## a shorted capacitor of polar (Pca21) Hf0.5Zr0.5O2 (001) between Si-ended CoSi2(001) electrodes, 8 cation planes thick, ordered alloy, fluorite-type CoSi2 strained to fit the film, abrupt single-domain model, polarization counted from cubic fluorite, with 1/2 H added for each outermost cation at its top interface, polarized toward the top interface, at the interface that the polarization points away from
r2SCAN+rVV10 results
remark: not checked against measurements; the electrode is strained by up to 5.1%
O(film)–Si(electrode) contacts per unit interface area: 7.6 per nm²
closest O(film)···Si(electrode) contact: 1.68 Å
mean contact distance between the film's oxygen and the electrode's silicon atoms: 1.68 Å
Zr(film)–Si(electrode) contacts per unit interface area: 11.4 per nm²
closest Zr(film)···Si(electrode) contact: 3.13 Å
mean contact distance between the film's zirconium and the electrode's silicon atoms: 3.30 Å